First-principles data

Within GGA-PBEsol, the (100) tetragonal SrLaGaO4 surface (I4mm) (3.8-Å-thick slab) is found to have an electron affinity of 1.8 eV.
the (11-20) rhombohedral ordered Mg0.2Cd0.4Zn0.4Se surface (R3m) (6.2-Å-thick slab) was studied in HSE03, where its electron affinity equals 3.7 eV.
the (100) tetragonal BaGaAlTe4 surface (P4/nbm) (16.8-Å-thick slab) was studied in DFT-LDA, where its electron affinity equals 4.3 eV.
Within DFT-LDA, the (100) tetragonal Rb4IrO4 surface (I4/m) (8.2-Å-thick slab) (remark: not the ground state) is found to have an electron affinity of 1.1 eV.